Simulation summary

1. GeSb$_2$Se$_2$Te$_2$ in I$\bar{4}$m2, tetragonal, under 4 GPa: r²SCAN volumetric strain -6.667 %
2. Ti2Fe4SnC in P4/mmm, at 5 GPa: DFT-LDA volumetric strain -1.903 %
3. silicon carbide (SiC) in P3m1, trigonal, under 2 GPa: rev-vdW-DF2 volumetric strain -2.179 %
4. Hf$_3$BC$_2$ in I4/mmm, tetragonal, under 8 GPa: GGA-PBE volumetric strain -3.441 %
5. Te$_2$MoO$_9$ in P$\bar{3}$m1, trigonal, under 15 GPa: GGA-PBE volumetric strain -6.621 %
6. Re$_7$Ta$_3$ in P3m1, trigonal, under 4 GPa: GGA-PBEsol volumetric strain -1.234 %
7. LiAuTaCl6 in R3, at 1.5 GPa: rev-vdW-DF2 volumetric strain -6.036 %
8. LiInO in P4/mmm, tetragonal, under 5 GPa: GGA-PBEsol volumetric strain -5.828 %
9. SnMgO$_2$ in P4mm, tetragonal, under 4 GPa: PBE+D3(BJ) volumetric strain -11.99 %
10. TaSbO$_5$ in I4mm, tetragonal, under 10 GPa: GGA-PBE volumetric strain -7.870 %
11. BiCuTe$_2$ in R3m, rhombohedral, under 1 GPa: GGA-PBE volumetric strain -2.941 %
12. Si$_2$CGe in P$\bar{6}$m2, hexagonal, under 2 GPa: rVV10 volumetric strain -9.213 %